DFT results

We ran r²SCAN+rVV10 on a bilayer of GaSe-type GaInSe2 (Se-Ga-In-Se from the bottom) on ZrSe2 with its upper layer shifted 7/12 of the cell's long diagonal from AbC CaaC stacking (notation read upward, anions as capital letters, coherently strained to a shared lattice, AbC-AbbA at 1/3) (remark: not checked against measurements) and found that its energy relative to AbC AbbA stacking is 21.69 meV per unit cell, its interlayer spacing between the facing atomic planes is 3.294 Å and its electrostatic potential step (vacuum above minus below) is -255.7 mV.
When a bilayer of GaSe-type Ga2SeTe (Te-Ga-Ga-Se from the bottom) on ZrSe2 in AbC CaaC stacking (stacking order: bottom → top, anions: uppercase, in-plane lattices: strained to match) is calculated with rev-vdW-DF2 (remark: not checked against measurements; rough, as the gap is nearly or fully closed; sensitive to the choice of valence shells), the energy relative to AbC AbbA stacking is 86.05 meV per unit cell and the interlayer spacing between the facing atomic planes is 3.828 Å.